Simulation summary

Calculations on Ge2O6Ti in C2/c with DFT (r2SCAN) yield an elastic tensor component C44 of 50.8 GPa, an elastic tensor component C55 of 57.9 GPa, an elastic tensor component C66 of 65.5 GPa, an elastic tensor component C15 of 13.6 GPa, an elastic tensor component C25 of -4.1 GPa and an elastic tensor component C35 of -1.6 GPa. Calculations on GeHf2 in P-62m with DFT (r2SCAN) yield an absorptive part of the interband relative permittivity at 3 eV of 9.6 and an absorptive part of the interband relative permittivity at 5 eV of 8.9. With DFT (r2SCAN), we obtain for SrY3 in P-6m2 an unscreened free-electron (Drude) plasma energy of 1.75 eV, a minimum Drude plasma frequency over polarization directions of 1.25 eV, a lowest bulk plasmon energy of 10.66 eV, a plasmonic figure of merit −ε′/ε″ at 633 nm of 0.08, an αs (opaque sample) of 45 % and a luminous transmittance of a 10 nm thick film of 26 %. Calculations on P3Sc2Ti in C2/m with DFT (r2SCAN) yield an absorption cross section per unit volume of a small sphere in water from 400 to 700 nm of 13 μm²/μm³ and an absorption cross section per unit volume of a small sphere in water from 700 to 1350 nm of 8.4 μm²/μm³.